Q: What does DFT-HSE06 give for a platinum-for-titanium substitution in rutile (titanium dioxide) (charge -1, spin 1/2, about D2h symmetry, nucleus: Pt with 6 O at 2.02 to 2.08 Å, part of the defect and with the most spin) (remark: transition-metal guests' couplings missed their lab check; much of the isotropic part may be the PAW potential's error; the orbital term is left out, and may be large)?
A: The principal ¹⁹⁵Pt hyperfine value (smallest in size) is -15.1 MHz, the principal ¹⁹⁵Pt hyperfine value (middle in size) is -515 MHz, the principal ¹⁹⁵Pt hyperfine value (largest in size) is -679 MHz and the core-polarization part of the isotropic ¹⁹⁵Pt hyperfine coupling is -982 MHz.